Simulation summary

When Zn replacing Hf near the interface of an amorphous HfO₂ layer on amorphous InGaZn₄O₇ (2.5 Å deep in the a-HfO₂ layer measured from interface 1, bonded to 7 O) is calculated with DFT-HSE06 (remark: one site in one model; a metastable level; this method missed its lab check; includes rebonding), the vertical transition level relative to the a-InGaZn₄O₇ valence band maximum, q = -1 → -2 is 3.25 eV, the ionic relaxation energy in charge state -2 after a vertical transition from charge state -1 is 1.73 eV, the vertical transition level relative to the a-InGaZn₄O₇ valence band maximum, q = -2 → -1 is 0.34 eV, the ionic relaxation energy in charge state -1 after a vertical transition from charge state -2 is 1.18 eV and the configuration-coordinate difference ΔQ between the -1 and -2 charge states is 16.0 amu^½ Å.

When interstitial Ga near the interface of amorphous Al2O3 on amorphous InGaZn4O7 (1.0 Å into the amorphous InGaZn4O7 from interface 1, bonded to 5 O at charge +3, bonded to 3 O + 1 Zn at charge +1) is calculated with DFT-HSE06 (remark: one site in one model; one charge is only metastable; includes a wider rearrangement of the stack; the defect moves or rebonds away from this site; this method missed its lab check; includes rebonding), the vertical transition level relative to the a-InGaZn₄O₇ valence band maximum, q = +2 → +3 is 0.34 eV, the ionic relaxation energy in charge state +3 after a vertical transition from charge state +2 is 3.44 eV and the configuration-coordinate difference ΔQ between the +3 and +2 charge states is 14.4 amu^½ Å.